{"compound": "bare Cu(111)", "system": "surface Cu atom (bonded to 9 Cu, and to N of the adsorbate; 0.2 Å above the adsorbate-free surface's top heavy atom; one of 2 alike) beside intact adsorbed SiMe2(NMe2)2, coverage 1.14 per nm²", "method": "RPBE ΔSCF on r2SCAN+rVV10 geometries", "remark": "its lab check passed, but had no case like this", "Cu 2p3/2 core-electron binding energy (CEBE) from E_F on a scale anchored to one measured line [eV]": 932.45, "Cu 2p3/2 core-level shift with respect to the substrate line [eV]": -0.36}